Formula, System, Functional, Remark, Result
polar orthorhombic (Pca21) HfO2 with Si on 3.12% of the cation sites and Ce on 3.12% of the cation sites, "at zero stress, single quasirandom Hf30SiCeO64 supercell without domain walls, tensor axes: 1 long axis, 3 along P (P = 0 in fluorite)", DFT (LDA), "not checked against measurements; uncertain, as one strain is very soft", piezoelectric strain coefficient d33 -2.7 pm/V; piezoelectric strain coefficient d31 -2.4 pm/V; piezoelectric strain coefficient d32 -1.7 pm/V; piezoelectric strain coefficient d15 -2.5 pm/V; piezoelectric strain coefficient d24 8.6 pm/V
"wz-GaN:Mg,Sn with 16.7% Mg and 16.7% Sn as percentages of all cation sites", "0 GPa, Ga32Mg8Sn8N48 quasirandom supercell, single configuration, one polar domain", r2SCAN+rVV10, this method missed its lab check, "piezoelectric strain coefficient d33 4.8 pm/V; piezoelectric strain coefficient d31 -2.3 pm/V; piezoelectric strain coefficient d15 -4.3 pm/V; thin-film piezoelectric coefficient d33,f along c, substrate-clamped 3.46 pm/V"